{"formula": "hydroxylated (-111) surface of monoclinic HfO2 with 2.3 terminal and 2.3 bridging OH groups per nm²", "case": "surface Hf atom (bonded to 6 O, and to O of the adsorbate; 1.6 Å below the adsorbate-free surface's top heavy atom) beside the adsorbed product of the step O-H* + O-Ga(OH)2* → (O)2Ga(OH)* + H2O (earlier: GaMe3 binds at O-H and loses Me as CH4, then H2O replaces the grafted group's Me with OH, releasing CH4 (twice)), coverage 0.76 per nm²", "xc": "r2SCAN ΔSCF on r2SCAN+rVV10 geometries", "remark": "its lab check passed, but had no case like this; the product may have lower forms; less sure for a transition metal in a compound", "core-level Hf 4f7/2 binding-energy shift (relative to the substrate's own line) [eV]": 0.28, "initial-state part of the Hf 4f7/2 shift (relative to the substrate's own line) [eV]": 0.17, "final-state (screening) part of the Hf 4f7/2 shift (relative to the substrate's own line) [eV]": 0.11}